crystal  symmetry  functional  remark  formation energy [eV per atom]  measured
thallium trichlorostannate (TlSnCl₃)  R3̄  rVV10  -  -1.19  -
AgCuCdGeSe₄  I4̄  HSE06  -  -0.44  -
Cd₂Zn₂S₃Te  R3m  AM05  doubtful: it includes the strain energy of another functional's geometry  -0.51  -
Ta₂W₃Ni  R3̄m  LDA  doubtful: it includes the strain energy of another functional's geometry  0.07  -
SnSi₉  I4̄  r2SCAN  doubtful: it includes the strain energy of another functional's geometry  0.04  -
NiZnGa  P4₂/mmc  AM05  -  -0.25  -
YAlO₂S  P4mm  SevenNet-l3i5+D3(BJ) (machine-learned potential)  -  -2.87  -
BaAg₂  P6/mmm  MACE-MPA-0 (machine-learned potential)  -  -0.30  -
Hf₂Nb₂N₃  I4/mmm  HSE06  doubtful: it includes the strain energy of another functional's geometry  -1.39  -
LuCuO₂  R3̄m  HSE06  -  -2.50  -
Mg₄P₂O  I4/mmm  MS-PBEl  -  -1.21  -
TaWRu  Amm2  WC  doubtful: it includes the strain energy of another functional's geometry  -0.05  -
Hg₂AsI₂  P1̄  r2SCAN+D3(BJ)  -  -0.38  -
Ba5SrZn2  I4/mmm  HSE06  -  -0.08  -
Ni3Sb  Pm-3m  HSE06  doubtful: it includes the strain energy of another functional's geometry  -0.15  Ni3Sb (δ, Pmmn): formation enthalpy -0.195 eV/atom
Rb2Ag2HfS4  C222  TPSS  doubtful: it includes the strain energy of another functional's geometry  -1.03  -